First-principles data

Crystal	Space group	Case	Functional	In-P bond length (most elongated bond of this type) under a tensile strain of 15% [Å]	In-P bond length (most elongated bond of this type) under a tensile strain of 18% [Å]	In-P bond length (most elongated bond of this type) under a tensile strain of 21% [Å]	In-P bond length (most elongated bond of this type) under a tensile strain of 24% [Å]	In-P bond length (most elongated bond of this type) under a tensile strain of 27% [Å]	In-P bond length (most elongated bond of this type) under a tensile strain of 30% [Å]
indium(III) phosphide	F-43m, No. 216	in uniaxial strain normal to (110), lateral lattice held	DFT (r2SCAN)	2.777	2.833	2.889	2.950	3.011	3.074